Computed values

Task: estimate the rev-vdW-DF2//r²SCAN+rVV10 result for the etch step (*Si)GeHF2 + HF(g) + H2O(g) → *SiH + GeHF3(g) + H2O(g) (HF breaking the last Ge-Si back bond, with H2O as the proton's relay) on H-terminated Si(111) (one H per surface Si atom) (1.15 nm² cell) (remark: r2SCAN+rVV10 missed its lab check on barriers).
Answer: activation energy from the adsorbed state 1.71 eV, energy of the transition state with respect to the infinitely separated reactants 0.84 eV and backward activation energy E<sub>a</sub>,b (adsorbed products as reference) 1.16 eV

Task: estimate the rev-vdW-DF2//r²SCAN+rVV10 result for the reaction OH* + aniline → NHPh* + H2O on methylated amorphous SiO<sub>2</sub> with 2.8 Si-CH<sub>3</sub>/nm² and 1.4 OH/nm² (model of SiOCH) (1.45 nm² cell) (remark: r2SCAN+rVV10 missed its lab check on barriers; one patch of a glass that a learned potential made; the slab may have a lower form).
Answer: activation barrier from the adsorbed state 1.75 eV and energy of the transition state with respect to the separated reactants 0.85 eV

Q: What does HSE06-D3(BJ)//r²SCAN+rVV10 with a ωB97M-V cluster correction give for the etch step (*Ge)(*Si)Si(OH)2 + H2O(g) → (*Ge)Si(OH)3 + *SiH (H2O breaking the Si-Si back bond; once the site has reacted with 1 H2O) on H/Si<sub>0.5</sub>Ge<sub>0.5</sub>(100)-(2×1) at a coverage of one H on each dimer atom (at the Si that starts bonded to O at 1.64, O at 1.65, Si at 2.36 and Ge at 2.41 Å, whose 2.36 Å bond breaks, 1.22 nm² cell) (remark: r2SCAN+rVV10 missed its lab check on barriers; one random arrangement of the alloy)?
A: The activation energy from the adsorbed state is 1.31 eV, the energy of the transition state with respect to the infinitely separated reactants is 0.86 eV and the reverse barrier is 1.88 eV.

Task: estimate the HSE06-D3(BJ)//r²SCAN+rVV10 result for the reaction O-Hf(C5H5)(NMe2)2* + H2O → O-Hf(C5H5)(NMe2)(OH)* + HNMe2 (co-reactant's ligand exchange; following O-H* + HfCp(NMe2)3 → O-Hf(C5H5)(NMe2)2* + HNMe2; the grafted Hf is bonded to two O and one OH of the surface) on hydroxylated monoclinic HfO<sub>2</sub>(001) with 7.6 bridging OH/nm² (1.06 nm² cell) (remark: r2SCAN+rVV10 missed its lab check on barriers; a higher saddle may lie on the way; the barrier may be largely the molecule's release from another site).
Answer: activation energy from the adsorbed state 0.86 eV, E<sub>TS</sub> − E(separated reactants) 0.00 eV, energy barrier of the reverse surface reaction, from adsorbed products 1.20 eV and max(E<sub>j</sub> − E<sub>i</sub>) over all states i and later states j of the reaction path, including the desorbed state 0.86 eV

Q: What does rev-vdW-DF2//r²SCAN+rVV10 give for the reaction RuO4 → RuO2* + O* + O* (in which further bonds part too) on clean TiN (100) facet (1.16 nm² cell) (remark: r2SCAN+rVV10 missed its lab check on barriers; a higher saddle may lie on the way; other bonds change too; the adsorbed molecule has a nearly broken bond)?
A: The activation barrier from the adsorbed state is 1.67 eV.

Q: What does HSE06-D3(BJ)//r²SCAN+rVV10 give for the etch step (*Ge)2(*GeH)GeF + H2O(g) → (*Ge)2GeF(OH) + *GeH2 (H2O breaking the Ge-Ge dimer bond) on Ge(100)-(2×1), with one H on each dimer atom (1.28 nm² cell) (remark: r2SCAN+rVV10 missed its lab check on barriers)?
A: The activation energy from the adsorbed state is 1.11 eV, the energy of the transition state with respect to the infinitely separated reactants is 0.78 eV and the reverse barrier is 0.96 eV.

Q: What does rev-vdW-DF2//r²SCAN+rVV10 give for the reaction B (adatom) + Si (top layer) → B (top layer) + Si (adatom) (an adatom's exchange into the top layer) on clean Si<sub>0.75</sub>Ge<sub>0.25</sub>(001)-(2×1) strained to Si (−1.0%) (2.36 nm² cell) (remark: not checked against measurements; one random arrangement of the alloy)?
A: The activation energy barrier (E<sub>a</sub>) is 0.86 eV and the reverse barrier is 1.30 eV.

Q: What does RPBE//r²SCAN+rVV10 give for the ligand transfer O* + SiF4 → O-SiF3* + F*, which hands F to a top Al atom (originally bonded to 3 O) on uncovered amorphous Al<sub>2</sub>O<sub>3</sub> surface (1.11 nm² cell) (remark: not checked against measurements; one patch of a glass that a learned potential made; the saddle may be that of another motion)?
A: The activation energy from the adsorbed state is -0.06 eV, the E<sub>TS</sub> − E<sub>separated</sub> reactants is -1.19 eV, the reverse barrier is 0.14 eV and the overall barrier (largest rise from any state to a later one) is 0.00 eV.

Q: What does HSE06-D3(BJ)//r²SCAN+rVV10 give for the reaction Ru(C6H6)(chd·H)* + H2 → Ru(chd·H)(H2)* + C6H6 (with the co-reactant's H-H bond parted) on amorphous Si3N4 with 4.3 NH2 and 4.3 NH per nm², carrying the product of N-H* + Ru(C6H6)(chd) → N-Ru(C6H6)(chd·H)* (1.16 nm² cell) (remark: not checked against measurements; a lower path may exist; its edge-sharing tetrahedra may be unusually reactive; one patch of a glass that a learned potential made; the precursor's own reaction is doubtful; the slab has a lower form)?
A: The activation barrier from the adsorbed state is 0.49 eV and the energy of the transition state with respect to the separated reactants is 0.34 eV.

Task: estimate the r²SCAN+rVV10 result for the reaction Hf(OiPr)4 → Hf(OiPr)3* + OiPr* (Hf(OiPr)4 = tetraisopropoxohafnium) on amorphous MoO<sub>3</sub>, OH coverage 4.1 nm⁻² (native MoOx model) (1.46 nm² cell) (remark: this method missed its lab check on barriers; from a constrained structure, not a true saddle; includes a rearrangement of the surface; one patch of a glass that a learned potential made).
Answer: activation barrier from the adsorbed state 0.33 eV

Q: What does r²SCAN+rVV10 give for the reaction Ta(NMe2)5 → TaC8H24N4* + C2H6N* (Ta(NMe2)5 = pentakis(dimethylamido)tantalum) on clean Mo(110) surface (1.12 nm² cell) (remark: this method missed its lab check on barriers; the adsorbed molecule has a nearly broken bond; the saddle may be that of another motion)?
A: The activation barrier from the adsorbed state is 1.32 eV.

Task: estimate the HSE06-D3(BJ)//r²SCAN+rVV10 with a ωB97M-V cluster correction result for the reaction Sn (second layer) + Ge (top layer) → Sn (top layer) + Ge (second layer) (direct exchange between the top two layers; the two bonded atoms swap places directly, with no adatom or vacancy to help) on Ge(001)-(2×1):H (2.56 nm² cell) (remark: not checked against measurements).
Answer: activation energy barrier (E<sub>a</sub>) 3.30 eV, reverse barrier 3.25 eV and overall energy barrier (largest rise from any state to a later one) 3.30 eV

Q: What does optB88-vdW//r²SCAN+rVV10 give for the reaction O-H* + RuO4 → O* and (RuO4·H)* on Cu<sub>2</sub>O(100) with 5.6 bridging OH/nm² (model of native copper oxide) (1.43 nm² cell) (remark: r2SCAN+rVV10 missed its lab check on barriers; an electron probably moves on adsorption; its electronic state is in doubt)?
A: The activation barrier from the adsorbed state is 0.64 eV.

Task: estimate the optB88-vdW//r²SCAN+rVV10 result for the reaction RuO4 → RuO3* + O* on bare Cu(111) (0.88 nm² cell) (remark: r2SCAN+rVV10 missed its lab check on barriers; a higher saddle may lie on the way).
Answer: activation barrier from the adsorbed state 0.80 eV and energy of the transition state with respect to the separated reactants -1.90 eV

Q: What does HSE06-D3(BJ)//r²SCAN+rVV10 give for the reaction MoOCl4 → MoOCl3* + Cl* on hydroxylated monoclinic ZrO2(-111), with 4.5 bridging OH per nm² (1.33 nm² cell) (remark: r2SCAN+rVV10 missed its lab check on barriers; includes a rearrangement of the surface)?
A: The activation barrier from the adsorbed state is 0.98 eV.

Task: estimate the optB88-vdW//r²SCAN+rVV10 result for the reaction C6H6N* + H* → aniline at a full inhibitor layer of aniline (bound by aniline + OH* → C6H6N* + H2O; 2.7 per nm²) on amorphous TiO<sub>2</sub> surface bearing 4.1 OH groups per nm² (1.46 nm² cell) (remark: r2SCAN+rVV10 missed its lab check on layers' densities and losses; one patch of a glass that a learned potential made).
Answer: kinetic barrier 0.49 eV, reaction energy to the adsorbed products -0.29 eV, reaction energy to the separated products 1.19 eV and product desorption energy 1.47 eV